Relaxed structures from a DFT study of these cases:
- tricarbonyl(trimethylenemethane)ruthenium adsorbed on a full inhibitor layer of butyltrihydroxysilane (bound by Si(nBu)(OH)3 → SiC4H11O3* + ½ H2; 5.1 per nm²) on bare Ru(0001)
- the reaction Ru(tmm)(CO)3 → C7H5O3Ru* + H* (by C-H scission; Ru(tmm)(CO)3 = tricarbonyl(trimethylenemethane)ruthenium) at a full inhibitor layer of butyltrihydroxysilane (bound by Si(nBu)(OH)3 → SiC4H11O3* + ½ H2; 5.1 per nm²) on bare Ru(0001)
- the reaction [C4H12O3Si]* + Ru(tmm)(CO)3 → [C4H12O3Si]Ru(tmm)(CO)2* + CO (Ru(tmm)(CO)3 = tricarbonyl(trimethylenemethane)ruthenium) at a full inhibitor layer of butyltrihydroxysilane (bound by Si(nBu)(OH)3 → SiC4H11O3* + ½ H2; 5.1 per nm²) on bare Ru(0001)
- the reaction Ru(tmm)(CO)3 → Ru(tmm)(CO)2* + CO* (Ru(tmm)(CO)3 = tricarbonyl(trimethylenemethane)ruthenium) at a full inhibitor layer of butyltrihydroxysilane (bound by Si(nBu)(OH)3 → SiC4H11O3* + ½ H2; 5.1 per nm²) on bare Ru(0001)
- tricarbonyl(trimethylenemethane)ruthenium adsorbed on a full inhibitor layer of butyltrihydroxysilane (bound by Si(nBu)(OH)3 → SiC4H11O3* + ½ H2; 5.1 per nm²), less one molecule per cell, on bare Ru(0001)
- the reaction Ru(tmm)(CO)3 → Ru(tmm)(CO)2* + CO* (Ru(tmm)(CO)3 = tricarbonyl(trimethylenemethane)ruthenium) at a full inhibitor layer of butyltrihydroxysilane (bound by Si(nBu)(OH)3 → SiC4H11O3* + ½ H2; 5.1 per nm²), less one molecule per cell, on bare Ru(0001)
- the reaction Ru(tmm)(CO)3 → C7H5O3Ru* + H* (by C-H scission; Ru(tmm)(CO)3 = tricarbonyl(trimethylenemethane)ruthenium) at a full inhibitor layer of butyltrihydroxysilane (bound by Si(nBu)(OH)3 → SiC4H11O3* + ½ H2; 5.1 per nm²), less one molecule per cell, on bare Ru(0001)
- the reaction [C4H10O3Si]* + Ru(tmm)(CO)3 → [C4H10O3Si]Ru(tmm)(CO)2* + CO (Ru(tmm)(CO)3 = tricarbonyl(trimethylenemethane)ruthenium) at a full inhibitor layer of butyltrihydroxysilane (bound by Si(nBu)(OH)3 → SiC4H11O3* + ½ H2; 5.1 per nm²), less one molecule per cell, on bare Ru(0001)

They can include metastable forms and reference structures, such as a clean host or a free molecule. Learned potentials proposed many of the starting structures, and made any amorphous part.

A slab (C39H94O27Ru101Si8), relaxed in r2SCAN+rVV10 with the first 50 atoms held:
269
Lattice="13.485 0 0 -6.7425 11.6784 0 0 0 32.5" pbc="T T F"
Ru 0 1.557 6
Ru 2.697 1.557 6
Ru 5.394 1.557 6
Ru 8.091 1.557 6
Ru 10.788 1.557 6
Ru -1.349 3.893 6
Ru 1.348 3.893 6
Ru 4.045 3.893 6
Ru 6.742 3.893 6
Ru 9.439 3.893 6
Ru -2.697 6.229 6
Ru 0 6.229 6
Ru 2.697 6.229 6
Ru 5.394 6.229 6
Ru 8.091 6.229 6
Ru -4.046 8.564 6
Ru -1.349 8.564 6
Ru 1.348 8.564 6
Ru 4.045 8.564 6
Ru 6.742 8.564 6
Ru -5.394 10.9 6
Ru -2.697 10.9 6
Ru 0 10.9 6
Ru 2.697 10.9 6
Ru 5.394 10.9 6
Ru 1.348 0.779 8.126
Ru 4.045 0.779 8.126
Ru 6.742 0.779 8.126
Ru 9.439 0.779 8.126
Ru 12.136 0.779 8.126
Ru 0 3.114 8.126
Ru 2.697 3.114 8.126
Ru 5.394 3.114 8.126
Ru 8.091 3.114 8.126
Ru 10.788 3.114 8.126
Ru -1.349 5.45 8.126
Ru 1.348 5.45 8.126
Ru 4.045 5.45 8.126
Ru 6.742 5.45 8.126
Ru 9.439 5.45 8.126
Ru -2.697 7.786 8.126
Ru 0 7.786 8.126
Ru 2.697 7.786 8.126
Ru 5.394 7.786 8.126
Ru 8.091 7.786 8.126
Ru -4.046 10.121 8.126
Ru -1.349 10.121 8.126
Ru 1.348 10.121 8.126
Ru 4.045 10.121 8.126
Ru 6.742 10.121 8.126
Ru 2.695 1.545 10.248
Ru 10.791 1.558 10.243
Ru 4.036 3.895 10.237
Ru 2.695 6.234 10.25
Ru 5.398 6.229 10.229
Ru 5.398 10.901 10.249
Ru 5.39 1.549 10.255
Ru -0.001 1.556 10.263
Ru 8.086 1.56 10.26
Ru -1.343 3.897 10.266
Ru 1.344 3.88 10.258
Ru 6.744 3.892 10.255
Ru 9.441 3.895 10.262
Ru -2.694 6.222 10.259
Ru 0 6.223 10.267
Ru 8.086 6.231 10.259
Ru -4.046 8.568 10.263
Ru -1.335 8.566 10.268
Ru 1.352 8.56 10.266
Ru 4.048 8.569 10.255
Ru 6.748 8.57 10.256
Ru -5.388 10.909 10.282
Ru -2.691 10.896 10.269
Ru 0.002 10.902 10.262
Ru 2.702 10.898 10.254
Ru 4.029 5.433 12.238
Ru 1.329 0.808 12.341
Ru 4.05 0.778 12.307
Ru 6.735 0.791 12.3
Ru 9.445 0.785 12.284
Ru 12.144 0.778 12.252
Ru -0.011 3.104 12.327
Ru 2.705 3.127 12.252
Ru 5.348 3.126 12.263
Ru 8.097 3.122 12.293
Ru 10.796 3.094 12.29
Ru 1.39 5.413 12.293
Ru 6.703 5.429 12.293
Ru -1.358 5.453 12.308
Ru 9.422 5.466 12.3
Ru -2.68 7.778 12.274
Ru 0.031 7.761 12.316
Ru 2.724 7.773 12.295
Ru 5.395 7.76 12.279
Ru 8.076 7.794 12.291
Ru -4.026 10.121 12.314
Ru -1.314 10.118 12.314
Ru 1.362 10.117 12.285
Ru 4.054 10.141 12.296
Ru 6.738 10.147 12.31
O 4.039 0.839 14.427
O 10.761 3.038 14.414
O 5.137 3.211 14.426
O 6.531 5.22 14.39
O -2.606 7.727 14.419
O 2.909 7.689 14.388
O 8.038 7.9 14.42
O -1.165 10.051 14.404
O 1.391 10.17 14.448
O 4.071 10.263 14.393
O 9.399 0.791 14.515
O 6.666 1.003 14.538
O 1.614 1.155 14.51
O -1.452 5.515 14.461
O 5.369 7.688 14.463
O -3.868 9.881 14.547
O 6.555 10.039 14.499
H 2.649 1.022 14.564
H 9.312 3.142 14.591
O 8.281 3.24 14.561
O -0.137 3.303 14.6
H 5.699 4.088 14.566
H 2.577 4.893 14.582
O 9.201 5.636 14.558
H 8.961 6.609 14.622
O 0.239 7.415 14.634
H 4.365 7.802 14.639
H -4.518 9.09 14.551
H 5.578 10.313 14.597
H 10.112 1.437 14.729
H 7.462 1.545 14.715
H 0.601 3.933 14.735
O 1.699 5.299 14.701
H -0.399 6.63 14.669
H -2.211 6.825 14.652
H 0.408 10.232 14.677
H 12.473 0.89 14.891
Si -2.383 9.249 15.048
Si 5.232 1.687 15.065
Si -1.597 4.007 15.061
Si 7.894 4.769 15.093
Si 6.672 8.476 15.068
Si 2.753 10.884 15.054
Si 1.735 6.943 15.154
O 12.758 0.805 15.814
H -4.728 10.756 15.9
Si 0.901 0.944 15.985
O -5.136 11.283 16.614
C 5.203 1.892 16.914
H 9.837 2.772 16.922
C -1.922 4.087 16.896
H 5.561 4.396 16.887
C 7.679 4.839 16.942
C 6.905 8.526 16.905
C -2.373 9.172 16.899
C 2.788 10.799 16.899
H 0.864 3.212 17.014
H -2.476 5.023 17.048
H 5.895 6.081 17.02
C 1.976 7.01 16.991
H -3.876 7.602 17.046
H 7.853 9.066 17.008
H 4.553 2.761 17.076
H 3.351 9.889 17.124
H 6.201 2.223 17.238
H 2.736 6.248 17.213
H 2.442 7.967 17.25
H -2.941 10.043 17.239
H 0.77 10.053 17.155
C 1.253 2.228 17.285
H 7.093 7.529 17.31
H -1.352 9.334 17.259
H 5.631 10.224 17.265
H 3.416 11.614 17.279
H 11.321 2.001 17.413
H 2.339 2.336 17.391
H 8.018 3.893 17.382
C 6.231 5.104 17.377
H 8.346 5.601 17.361
H 3.727 0.427 17.469
C 10.756 2.934 17.5
H -0.993 4.206 17.464
H 0.16 5.931 17.48
H -2.258 7.09 17.478
H 7.707 0.05 17.623
C -2.963 7.925 17.563
C 5.87 9.267 17.742
C 1.458 10.749 17.652
C 4.703 0.773 17.822
H 0.08 7.645 17.801
H 4.935 8.691 17.786
H -1.369 11.59 17.773
C 0.744 6.775 17.866
H -0.426 1.627 18.512
C 0.656 1.766 18.623
H 3.924 4.558 18.791
H 1.057 0.779 18.876
C 6.042 5.006 18.883
H 8.705 1.829 19.026
C 10.385 3.199 18.955
H 9.793 4.118 19.009
C -3.277 8.189 19.032
H 4.284 6.262 19.073
H -4.005 9.006 19.094
H 2.154 9.325 19.085
H 7.341 10.03 19.091
C 1.661 10.304 19.097
H 6.378 4.019 19.224
C 6.365 9.535 19.158
C 4.564 1.234 19.27
H 4.005 2.177 19.284
C 4.602 5.243 19.31
C 1.091 6.499 19.326
H 1.711 5.599 19.374
H 6.699 5.732 19.377
H 8.726 6.646 19.387
H -0.359 9.587 19.415
H 11.301 3.393 19.527
H 0.453 3.69 19.548
H -2.371 8.565 19.52
H 5.276 11.369 19.474
H 10.219 1.147 19.621
C 9.613 2.056 19.594
H 2.364 10.984 19.584
H 5.556 1.476 19.675
H -3.101 6.136 19.7
H 1.714 7.312 19.713
H 6.54 8.576 19.665
C 0.902 2.72 19.784
H -0.794 5.543 19.816
C -3.794 6.975 19.782
H -3.881 11.675 19.774
H 1.979 2.898 19.887
C 0.379 10.229 19.905
H 4.424 9.933 20.041
C 5.407 10.399 19.962
H -0.069 11.218 20.017
C 3.86 0.217 20.158
C -0.14 6.329 20.204
H -0.725 7.25 20.242
H -2.338 10.95 20.195
H 4.462 5.094 20.383
H 9.314 2.291 20.617
H -3.926 7.187 20.845
H 0.555 9.826 20.905
H -0.74 2.02 21.016
H 5.773 10.589 20.974
C 0.337 2.191 21.095
H 3.752 0.58 21.182
H 0.13 6.061 21.228
H 0.802 1.237 21.36
O 4.059 7.759 21.509
O 7.788 4.931 21.828
O -5.098 9.597 21.782
H 0.505 2.888 21.919
C 5.055 7.646 22.06
C 7.724 8.778 22.228
C 7.353 5.898 22.259
Ru 6.645 7.462 23.108
C 5.674 6.396 24.824
C 5.981 8.79 24.786
H 4.911 8.955 24.817
H 4.598 6.508 24.857
H 6.602 9.666 24.923
H 6.055 5.397 24.992
C 7.895 7.33 24.964
H 8.325 6.351 25.134
H 8.56 8.173 25.105
C 6.493 7.514 25.18

A slab (C39H94O27Ru101Si8), relaxed in r2SCAN+rVV10 with the first 50 atoms held:
269
Lattice="13.485 0 0 -6.7425 11.6784 0 0 0 32.5" pbc="T T F"
Ru 0 1.557 6
Ru 2.697 1.557 6
Ru 5.394 1.557 6
Ru 8.091 1.557 6
Ru 10.788 1.557 6
Ru -1.349 3.893 6
Ru 1.348 3.893 6
Ru 4.045 3.893 6
Ru 6.742 3.893 6
Ru 9.439 3.893 6
Ru -2.697 6.229 6
Ru 0 6.229 6
Ru 2.697 6.229 6
Ru 5.394 6.229 6
Ru 8.091 6.229 6
Ru -4.046 8.564 6
Ru -1.349 8.564 6
Ru 1.348 8.564 6
Ru 4.045 8.564 6
Ru 6.742 8.564 6
Ru -5.394 10.9 6
Ru -2.697 10.9 6
Ru 0 10.9 6
Ru 2.697 10.9 6
Ru 5.394 10.9 6
Ru 1.348 0.779 8.126
Ru 4.045 0.779 8.126
Ru 6.742 0.779 8.126
Ru 9.439 0.779 8.126
Ru 12.136 0.779 8.126
Ru 0 3.114 8.126
Ru 2.697 3.114 8.126
Ru 5.394 3.114 8.126
Ru 8.091 3.114 8.126
Ru 10.788 3.114 8.126
Ru -1.349 5.45 8.126
Ru 1.348 5.45 8.126
Ru 4.045 5.45 8.126
Ru 6.742 5.45 8.126
Ru 9.439 5.45 8.126
Ru -2.697 7.786 8.126
Ru 0 7.786 8.126
Ru 2.697 7.786 8.126
Ru 5.394 7.786 8.126
Ru 8.091 7.786 8.126
Ru -4.046 10.121 8.126
Ru -1.349 10.121 8.126
Ru 1.348 10.121 8.126
Ru 4.045 10.121 8.126
Ru 6.742 10.121 8.126
Ru 2.692 1.544 10.247
Ru 10.792 1.558 10.25
Ru 4.037 3.893 10.242
Ru -0.004 6.228 10.243
Ru 2.697 6.234 10.248
Ru 5.399 6.228 10.229
Ru 0.004 1.557 10.272
Ru 5.39 1.55 10.256
Ru 8.087 1.56 10.261
Ru -1.342 3.892 10.261
Ru 1.347 3.879 10.255
Ru 6.744 3.893 10.256
Ru 9.442 3.896 10.263
Ru -2.698 6.223 10.251
Ru 8.085 6.233 10.261
Ru -4.048 8.571 10.266
Ru -1.335 8.567 10.262
Ru 1.355 8.561 10.264
Ru 4.046 8.566 10.255
Ru 6.748 8.572 10.259
Ru -5.387 10.906 10.289
Ru -2.693 10.895 10.271
Ru 0.003 10.902 10.262
Ru 2.7 10.899 10.252
Ru 5.401 10.902 10.258
Ru 4.009 5.428 12.248
Ru 1.335 0.805 12.347
Ru 4.047 0.779 12.305
Ru 6.736 0.791 12.302
Ru 9.443 0.786 12.281
Ru 12.147 0.782 12.269
Ru 0.005 3.119 12.334
Ru 2.696 3.142 12.261
Ru 5.35 3.126 12.264
Ru 8.1 3.123 12.293
Ru 10.797 3.099 12.291
Ru -1.351 5.45 12.286
Ru 1.381 5.412 12.256
Ru 6.703 5.428 12.297
Ru 9.421 5.466 12.301
Ru -2.68 7.777 12.265
Ru 0.04 7.751 12.307
Ru 2.719 7.761 12.305
Ru 5.392 7.754 12.278
Ru 8.078 7.798 12.297
Ru -4.021 10.119 12.33
Ru -1.311 10.117 12.31
Ru 1.363 10.117 12.287
Ru 4.046 10.133 12.285
Ru 6.737 10.14 12.315
O 4.033 0.839 14.409
O 10.771 3.047 14.42
O 5.144 3.209 14.419
O 6.539 5.214 14.395
O -1.447 5.511 14.404
O 2.911 7.635 14.405
O -2.589 7.706 14.386
O 5.355 7.659 14.444
O 8.041 7.909 14.427
O -1.129 10.042 14.394
O 4.051 10.239 14.391
O 9.434 0.797 14.492
O 6.668 1.011 14.546
O 1.585 1.091 14.522
H 2.475 4.937 14.516
O 6.472 10.011 14.514
O 1.394 10.176 14.462
H 5.432 10.154 14.507
H 2.616 0.987 14.572
H 9.326 3.136 14.593
O 8.293 3.231 14.556
O -0.114 3.309 14.608
H 5.697 4.088 14.568
O 9.196 5.638 14.574
H -0.357 6.56 14.598
H 8.943 6.61 14.629
H -2.186 6.798 14.601
O 0.281 7.344 14.554
H 4.333 7.724 14.626
H -4.465 9.087 14.638
H 10.164 1.428 14.712
H 7.447 1.582 14.71
O -3.802 9.86 14.667
H 0.396 10.224 14.67
H 0.634 3.906 14.825
Si -1.576 4.017 15.045
Si 5.22 1.686 15.059
Si 7.898 4.755 15.102
Si 6.654 8.443 15.065
Si -2.304 9.196 15.063
Si 2.749 10.9 15.054
O 1.825 5.266 15.179
Si 1.743 6.937 15.246
H 5.751 11.591 15.481
O 12.729 0.76 15.876
Si 0.874 0.907 16.007
H -4.658 10.757 15.957
O -5.148 11.254 16.641
H 5.538 4.378 16.826
H -1.203 8.067 16.807
C 5.128 1.852 16.907
C -1.878 4.264 16.864
H -2.507 5.167 16.897
C 6.858 8.444 16.901
C -1.98 8.844 16.855
C 2.848 10.894 16.894
H 0.64 3.155 16.999
C 7.667 4.773 16.954
C 1.768 7.447 17.029
H 4.417 2.673 17.068
H 10.008 2.828 17.123
H 5.91 6.041 17.077
H -3.752 7.619 17.121
H 1.35 8.461 17.07
H 7.689 9.137 17.057
H 7.231 7.466 17.216
H 3.217 9.902 17.172
H 3.649 11.59 17.18
H 3.828 0.153 17.258
C 1.178 2.242 17.255
H 6.087 2.229 17.286
H 2.241 2.511 17.254
H 2.822 7.549 17.318
H -1.508 9.697 17.347
H 0.744 10.597 17.326
H 7.999 3.81 17.363
H -0.948 4.549 17.367
C 6.213 5.036 17.376
H 8.332 5.519 17.408
H 5.433 9.919 17.549
H 8.032 0.562 17.586
H 4.824 8.274 17.642
C 4.675 0.653 17.738
H 11.558 2.266 17.689
C 10.917 3.151 17.65
C -3.153 8.34 17.694
C 1.587 11.19 17.705
H 0.022 6.38 17.753
C 5.716 8.892 17.804
H -1.256 11.601 17.791
H -3.824 9.177 17.919
H 1.543 5.582 18.101
C 1.059 6.564 18.059
H -0.263 1.377 18.63
C 0.76 1.773 18.657
H 3.831 4.561 18.688
H -2.128 6.782 18.753
C 5.971 4.852 18.868
H 1.387 0.935 18.972
H 9.904 4.483 18.996
H 4.3 6.224 19.038
C -2.701 7.686 18.993
H 3.504 1.836 19.088
C 10.546 3.597 19.061
H 6.208 3.818 19.147
C 4.265 1.051 19.152
H 2.136 9.821 19.246
C 1.814 10.864 19.177
H 0.199 3.719 19.343
C 4.534 5.177 19.256
C 6.112 8.838 19.276
H 8.935 2.18 19.367
H 6.667 5.485 19.432
H 8.896 6.702 19.414
C 1.054 7.208 19.443
H 0.484 8.143 19.388
H 7.007 9.455 19.414
H 6.406 7.812 19.525
H -2.003 8.356 19.509
H -3.894 11.122 19.475
H 2.654 11.46 19.542
H -2.031 3.922 19.583
H 5.118 1.506 19.669
C 0.825 2.889 19.688
H 1.847 3.287 19.727
H 2.081 7.494 19.699
H -0.233 10.453 19.728
C 9.849 2.514 19.867
C -3.855 7.336 19.919
H 7.005 0.441 20.025
H 10.497 1.641 19.983
H 4.752 10.35 20.019
C -3.021 11.562 19.965
H 4.103 8.712 20.079
H -2.275 10.774 20.076
C 0.599 11.08 20.058
H -4.379 8.237 20.249
C 5.011 9.306 20.213
H 4.346 5.006 20.318
H -0.52 5.984 20.306
C 0.49 6.327 20.547
H 1.113 5.444 20.697
H -3.51 6.803 20.809
H 9.575 2.86 20.865
H 3.422 0.202 20.966
H -0.632 2.049 21.054
C 0.385 2.449 21.076
H 0.805 10.826 21.099
H 5.31 9.228 21.259
H 1.037 1.661 21.46
H 0.437 6.869 21.493
O -5.833 10.613 21.723
H 0.403 3.278 21.788
O -1.473 8.943 22.041
C -5.098 10.159 22.474
C -2.409 9.13 22.673
H 7.778 7.213 23.162
H 9.489 6.559 23.309
C 8.75 7.281 23.635
Ru -3.947 9.374 23.783
C -3.379 11.018 24.578
H 6.936 8.833 24.828
C 8.843 7.807 24.961
O 3.692 0.309 25.089
H -2.542 7.298 25.153
C 7.929 8.866 25.258
C -3.31 8.006 25.44
H 8.023 9.385 26.203
H -3.166 8.506 26.389

A slab (C35H83O24Ru101Si7), relaxed in r2SCAN+rVV10 with the first 50 atoms held:
250
Lattice="13.485 0 0 -6.7425 11.6784 0 0 0 32.5" pbc="T T F"
Ru 0 1.557 6
Ru 2.697 1.557 6
Ru 5.394 1.557 6
Ru 8.091 1.557 6
Ru 10.788 1.557 6
Ru -1.349 3.893 6
Ru 1.348 3.893 6
Ru 4.045 3.893 6
Ru 6.742 3.893 6
Ru 9.439 3.893 6
Ru -2.697 6.229 6
Ru 0 6.229 6
Ru 2.697 6.229 6
Ru 5.394 6.229 6
Ru 8.091 6.229 6
Ru -4.046 8.564 6
Ru -1.349 8.564 6
Ru 1.348 8.564 6
Ru 4.045 8.564 6
Ru 6.742 8.564 6
Ru -5.394 10.9 6
Ru -2.697 10.9 6
Ru 0 10.9 6
Ru 2.697 10.9 6
Ru 5.394 10.9 6
Ru 1.348 0.779 8.126
Ru 4.045 0.779 8.126
Ru 6.742 0.779 8.126
Ru 9.439 0.779 8.126
Ru 12.136 0.779 8.126
Ru 0 3.114 8.126
Ru 2.697 3.114 8.126
Ru 5.394 3.114 8.126
Ru 8.091 3.114 8.126
Ru 10.788 3.114 8.126
Ru -1.349 5.45 8.126
Ru 1.348 5.45 8.126
Ru 4.045 5.45 8.126
Ru 6.742 5.45 8.126
Ru 9.439 5.45 8.126
Ru -2.697 7.786 8.126
Ru 0 7.786 8.126
Ru 2.697 7.786 8.126
Ru 5.394 7.786 8.126
Ru 8.091 7.786 8.126
Ru -4.046 10.121 8.126
Ru -1.349 10.121 8.126
Ru 1.348 10.121 8.126
Ru 4.045 10.121 8.126
Ru 6.742 10.121 8.126
Ru 2.686 1.553 10.227
Ru 10.789 1.562 10.249
Ru 4.045 3.892 10.241
Ru 5.395 6.23 10.228
Ru 0.004 1.555 10.256
Ru 5.392 1.56 10.256
Ru 8.086 1.563 10.263
Ru -1.343 3.89 10.267
Ru 1.349 3.881 10.259
Ru 6.741 3.889 10.263
Ru 9.443 3.897 10.271
Ru -2.696 6.22 10.261
Ru -0.009 6.225 10.251
Ru 2.696 6.232 10.25
Ru 8.088 6.239 10.267
Ru -4.048 8.565 10.27
Ru -1.336 8.566 10.27
Ru 1.354 8.559 10.268
Ru 4.047 8.568 10.257
Ru 6.752 8.571 10.258
Ru -5.383 10.901 10.262
Ru -2.688 10.891 10.267
Ru 0.002 10.902 10.264
Ru 2.701 10.899 10.257
Ru 5.398 10.901 10.256
Ru 4.006 5.424 12.249
Ru 1.336 0.8 12.274
Ru 4.005 0.79 12.279
Ru 6.731 0.788 12.297
Ru 9.437 0.786 12.285
Ru 12.164 0.785 12.26
Ru 0.03 3.087 12.346
Ru 2.682 3.127 12.268
Ru 5.345 3.121 12.3
Ru 8.098 3.124 12.303
Ru 10.8 3.093 12.306
Ru -1.351 5.438 12.309
Ru 1.378 5.409 12.261
Ru 6.699 5.439 12.283
Ru 9.417 5.474 12.309
Ru 0.037 7.746 12.315
Ru -2.679 7.774 12.279
Ru 2.72 7.761 12.308
Ru 5.395 7.763 12.272
Ru 8.077 7.815 12.322
Ru -4.021 10.133 12.32
Ru -1.312 10.118 12.316
Ru 1.363 10.115 12.29
Ru 4.055 10.139 12.294
Ru 6.752 10.168 12.312
O 6.512 5.206 14.437
O -2.588 7.698 14.43
O 2.911 7.658 14.412
O 5.365 7.724 14.419
O -1.138 10.055 14.435
O 4.08 10.274 14.396
O 9.394 0.794 14.523
O 3.97 0.855 14.451
O 6.656 0.956 14.537
O 10.786 3.016 14.46
O 5.155 3.171 14.468
H 5.834 4.411 14.544
H 2.467 4.94 14.502
O -1.448 5.468 14.469
O 8.026 8.001 14.52
O 6.548 10.139 14.528
O 1.404 10.161 14.465
O -0.08 3.207 14.627
H 9.339 3.153 14.627
O 8.304 3.254 14.604
O 9.137 5.704 14.578
H -0.353 6.547 14.626
H -2.202 6.786 14.649
O 0.273 7.338 14.574
H 4.347 7.781 14.609
H 5.567 10.41 14.586
H 10.12 1.438 14.712
H 7.468 1.476 14.706
H 8.871 6.678 14.654
H -4.5 9.29 14.71
O -3.745 9.959 14.654
H 0.414 10.221 14.682
H 3.62 0.005 14.775
H 0.687 3.762 14.871
Si 5.255 1.694 15.076
Si -1.521 3.956 15.065
Si 7.916 4.764 15.143
Si 6.614 8.565 15.069
Si -2.307 9.186 15.081
Si 2.762 10.886 15.055
O 1.851 5.275 15.196
Si 1.751 6.942 15.245
C 5.135 1.532 16.919
C -1.628 3.983 16.919
H 5.773 5.917 16.866
C 6.488 8.568 16.928
C -2.159 9.023 16.928
C 2.807 10.846 16.908
H 2.982 1.333 16.957
H 5.613 4.197 16.997
C 7.675 4.887 16.977
C 1.756 7.428 17.039
H -0.942 1.938 17.129
H -2.706 6.94 17.115
H 1.377 8.454 17.106
H 0.67 10.56 17.142
H 5.342 0.481 17.163
H 3.534 2.971 17.189
H -2.491 4.588 17.226
H 5.435 8.419 17.197
H -1.098 8.861 17.161
H 3.16 9.851 17.203
H -5.465 10.08 17.216
H -0.745 4.511 17.293
H 8.249 5.748 17.343
H 7.016 7.688 17.314
H -4.055 8.037 17.311
H 3.581 11.544 17.253
H 7.942 0.522 17.42
H 5.926 2.105 17.419
H 10.814 2.141 17.359
C 6.197 5.044 17.371
H 2.803 7.471 17.369
H -2.421 9.985 17.389
H 6.386 10.68 17.363
C 3.756 1.929 17.456
H 8.113 4.014 17.469
C 11.787 2.601 17.572
C -2.993 7.903 17.558
C 7.03 9.828 17.615
C 1.475 11.154 17.596
H -0.087 6.483 17.653
H 1.341 5.495 17.902
C 0.961 6.522 17.978
H 4.202 6.398 18.793
H 3.874 4.67 18.855
C 5.985 5.178 18.872
H 1.47 1.49 18.969
C 3.618 1.75 18.963
O 8.679 2.454 19.103
C -1.478 2.655 19.08
C -2.826 7.828 19.072
C 7.123 9.685 19.135
C 1.499 10.878 19.096
H 3.849 0.711 19.226
H 1.989 3.154 19.215
C 4.533 5.455 19.235
H 12.66 0.603 19.25
H -0.504 3.116 19.274
H -3.237 5.707 19.283
H 6.619 5.987 19.254
H -1.757 7.753 19.301
H 1.828 9.846 19.258
H -0.61 10.437 19.337
H 6.328 4.263 19.371
C 0.999 6.966 19.437
H 7.858 8.906 19.373
C 2.225 2.114 19.455
H 4.371 2.365 19.472
H 11.262 3.324 19.528
H 8.839 6.737 19.536
H 0.523 7.95 19.522
H 5.462 8.337 19.532
H -3.163 8.773 19.516
H 5.01 10.041 19.5
H 6.541 0.45 19.605
H 10.957 0.836 19.62
H -5.965 10.615 19.558
H 2.258 11.512 19.566
C 11.95 1.282 19.728
C -3.569 6.661 19.706
H 2.042 7.108 19.743
C 5.796 9.341 19.801
C 0.148 11.104 19.759
H -0.712 5.779 20.055
C 8.459 2.67 20.206
H 4.389 5.524 20.316
H 0.845 5.017 20.37
C 0.317 5.975 20.37
H 2.124 1.986 20.535
H 12.197 1.311 20.793
H -3.41 6.62 20.786
H 0.188 10.923 20.836
H 5.878 9.376 20.889
H 0.289 6.34 21.399
H 10.999 3.012 21.922
H 9.98 0.762 22.04
C 7.586 4.781 21.98
O 7.27 5.881 21.979
C 6.392 2.19 22.114
Ru 8.147 2.952 22.065
O 5.35 1.723 22.179
C 10.276 3.345 22.655
C 9.279 1.149 22.769
H 10.436 4.333 23.069
H 8.661 0.417 23.274
C 9.59 2.37 23.446
C 8.544 2.889 24.271
H 8.672 3.865 24.722
H 7.911 2.194 24.809
